{"compound": "PtTe₂/MoTe₂ heterobilayer", "method": "HSE06 with r2SCAN's spin-orbit shift", "computed energy gap of the bottom layer [eV]": 1.37, "computed energy gap of the top layer [eV]": 0.646}
{"compound": "PbO on HgI2", "method": "HSE06 with r2SCAN's spin-orbit shift", "computed energy gap of the bottom layer [eV]": 2.56, "computed energy gap of the top layer [eV]": 3.56}
{"compound": "PtSeS/BiTeCl heterobilayer", "method": "HSE06 with r2SCAN's spin-orbit shift", "computed energy gap of the bottom layer [eV]": 1.54, "computed energy gap of the top layer [eV]": 2.11}
{"compound": "BN/BiOI heterobilayer", "method": "HSE06 with r2SCAN's spin-orbit shift", "computed energy gap of the bottom layer [eV]": 2.01, "computed energy gap of the top layer [eV]": 5.65}
{"compound": "LaOI on WTeSe", "method": "HSE06 with r2SCAN's spin-orbit shift", "computed energy gap of the bottom layer [eV]": 1.49, "computed energy gap of the top layer [eV]": 4.50}
{"compound": "PtO2 on HfSe3", "method": "HSE06 with r2SCAN's spin-orbit shift", "computed energy gap of the bottom layer [eV]": 1.05, "computed energy gap of the top layer [eV]": 3.43}
{"compound": "SnSe₂/MoSe₂ heterobilayer", "method": "HSE06 with r2SCAN's spin-orbit shift", "computed energy gap of the bottom layer [eV]": 1.79, "computed energy gap of the top layer [eV]": 1.45}
{"compound": "SiH/SbI₃ heterobilayer", "method": "HSE06 with r2SCAN's spin-orbit shift", "computed energy gap of the bottom layer [eV]": 2.42, "computed energy gap of the top layer [eV]": 2.91}